Simulation summary

r2SCAN+rVV10 predicts that 1T-GeTe2 (01-12) has a γ_surf of 0.2 J m⁻². PBEsol predicts that Ti3B2 (101) (P4/mbm, tetragonal) has a γ_surf of 2.8 J m⁻². r2SCAN gives the (211) surface of L12 La3In (Pm-3m) a γ_surf of 0.9 J m⁻². r2SCAN+rVV10 gives V3Si2O8 (130) (Cmce, orthorhombic) (remark: may be polar) a γ_surf of 1.9 J m⁻².